Calculated properties

With PBEsol, we obtain for the band of the Si-P stretch of PH2 bonded to Si (mixed with the skeletal bend at Si bonded to C, P and two Si; skeletal bend at CH bonded to three Si; one mode per cell) at the reacting site after the step PH3(g) → PH2* + H* (at the two atoms of one dimer (bare Si and bare C)) on clean 2×1-reconstructed Si(001) surface (in-plane cell area of 2.4 nm²) (remark: the product may have lower forms) an average length of the bonds undergoing the stretching vibration of 2.272 Å. Calculations on the band of the antisymmetric Si-O stretch of O bonded to two Si (the lower in wavenumber of 2 such; one mode per cell) at the reacting site after the step O-H* + O-SiH3* → (O)2SiH2* + H2 (earlier: SiH3(NiPr2) binds at O-H and loses NiPr2 as HNiPr2) on amorphous SiO2 with 4.1 OH per nm² (1.5 nm² cell) with PBEsol (remark: one small patch, and a learned potential made the glass; the product may have lower forms) yield an average length of the bonds undergoing the stretching vibration of 1.649 Å. Calculations on the band of the antisymmetric N-H stretch of weakly hydrogen-bonded NH2 bonded to Si (4 modes per cell) at the reacting site before the step N-MoF5* + N2H4 → N-MoF4(NHNH2)* + HF (earlier: MoF6 binds at N-H and loses F as HF; one surface proton had also moved) on (0001) face of beta-Si₃N₄ carrying 6.0 NH₂ sites and 6.0 NH sites per nm² (in-plane cell area of 1.5 nm²) with r2SCAN+rVV10 yield an average length of the bonds undergoing the stretching vibration of 1.010 Å, a bond-parallel Cartesian force constant k∥ between the two bonded atoms of 42.4 eV/Å² and a hydrogen-bond length from H to F or N of 2.34 Å.